Calculated properties

Within PBEsol, a neutral H interstitial in HfGe5N8 in R-3m (28-atom cell, from the pure elements) is found to have a formation energy E_f of 0.95 eV.
Within PET-MAD-S 1.6 (machine-learned potential), a neutral Rh-on-V antisite (site 1 of 2) in TaV5Rh2 in P-4m2 (32-atom cell, from the pure elements) is found to have a formation energy E_f of -0.43 eV.
Within rev-vdW-DF2, S3 Se2 Te1 W3 in No. 8 (remark: doubtful) is found to have an electron effective mass of 0.51 m₀.
A Cd-for-vanadium substitution in Ir3 V1 in No. 221 (1 in every 8 substituted) was studied in rev-vdW-DF2 (remark: doubtful: it includes the strain energy of another functional's geometry), where its energy of substitution equals 2.88 eV.